Simulation summary

cubic MgTaIrZn (#216) by optPBE-vdW → average volume per atom 16.0 Å3/atom